DFT results

Ni6Sb (P4/mmm); LDA; density of states N(E) averaged over approximately E_F ± 0.4 eV: 1.477 states/eV per atom; spin polarisation near the Fermi level: -22.91 %; largest single-site spin moment (m_max): 0.456 Bohr magnetons
O1-nickel(IV) oxide (P-3m1); HSE06+D3(BJ); calculated width of the largest electronic gap close to E_F: 2.425 eV; calculated gap between the highest occupied and lowest unoccupied levels: 2.425 eV
(110)-oriented ZrNbO4 surface (I41md), 9.6 Å film; HSE06; ionization potential: 4.14 eV
platinum ditelluride (P63mc), two-dimensional structure, 2 layers; HSE06+D3(BJ) (remark: doubtful); ionization potential: 4.40 eV
MnFe3Co (Imm2); HSE06; density of states N(E) averaged over approximately E_F ± 0.2 eV: 0.348 states/eV per atom; spin polarisation near the Fermi level: -44.24 %
MgVO3 (Cmcm), Zn atom occupying a vanadium lattice site, 25% Zn; r2SCAN; a-axis length: 5.154 angstrom; lattice parameter b: 10.06 angstrom; c lattice constant: 5.063 angstrom; mean shortest interatomic distance from the doping site: 1.819 angstrom; change in cell volume per atom: -6.139 %
ordered BaS0.25Se0.75 (R-3m); HISS; electron effective mass: 0.41 m_0
GeSi8C (Cm); MS0 (remark: doubtful: it includes the strain energy of another functional's geometry); E_form: 0.14 eV/atom
ordered Zr0.75Ti0.25NiGe (P-43m); PBE0; shear sound speed (polycrystalline): 3.570 km s⁻¹; elastic Debye temperature θ_D: 467.0 K
Ba2TaAs3, film with its surfaces parallel to the (100) planes, about 13 Å thick (on the ordered crystal's own axes); BLYP (remark: doubtful); density of states N(E) averaged over approximately E_F ± 0.2 eV: 0.356 states/eV per atom
ordered Sn0.5Ge6.5C (Cm), Al atom occupying a Ge lattice site (site 1 of 13), 1 in 39; LDA; ΔE_sub: 0.15 eV
MgIn2GeO6 (R3), neutral In vacancy (site 2 of 2), 40-atom cell, from the pure elements; PBEsol; E_form: 8.61 eV
NiCu2Al2 (Cm); HSE06 (remark: doubtful: it includes the strain energy of another functional's geometry); E_form: -0.33 eV/atom
BeZn3TeS3 (R3m); PBEsol; density: 4.483 g/cm³; mean nearest-neighbour (NN) spacing: 2.249 angstrom; a-axis length: 7.634 angstrom; c lattice constant: 9.445 angstrom; average distance from Te to its 4 nearest neighbors: 2.496 angstrom; average distance from S to its 4 nearest neighbors: 2.303 angstrom
(100)-oriented ZrMoN surface (P4/nmm), 6.4 Å film; HSE06 (remark: doubtful: it includes the strain energy of another functional's geometry); surface energy σ: 3.19 J m-2
ordered Cd0.25Zn0.75Se (Cm), Mg atom occupying a Zn lattice site (site 1 of 3), 1 in 12; r2SCAN; ΔE_sub: -1.20 eV